HSE06 run on Sr2CdNBi in P4/mmm finished: calculated energy gap = 0.00 eV
PBEsol run on CeK₂I₅Br in Cm finished: calculated energy gap = 0.73 eV
HSE03 run on TaBaO₃ in Pm-3m finished: calculated energy gap = 0.00 eV
LDA run on Cu₃KRbCsAsP in R3m, superlattice, 2/2 stacking finished: calculated energy gap = 1.29 eV
r²SCAN run on MnCsBr₃ in P6₃/mmc (remark: not the ground state) finished: calculated energy gap = 2.27 eV
r²SCAN run on Ni₃CoGe₂ in P4mm finished: calculated energy gap = 0.00 eV
HSE06 run on NbMo2 in P-3m1 finished: calculated energy gap = 0.00 eV
mBJ run on Cs₆TeSe₅ in P31m finished: calculated energy gap = 1.74 eV
HSE03 run on Au₂KP in I-42d finished: calculated energy gap = 1.29 eV
MN15-L run on CdAt₂ in I-42d finished: calculated energy gap = 1.79 eV
PBEsol run on YCd₅ in Cmmm finished: calculated energy gap = 0.00 eV
HSE06 run on Mg2SiGeO6 in Amm2, 2 + 2 superlattice finished: calculated energy gap = 5.51 eV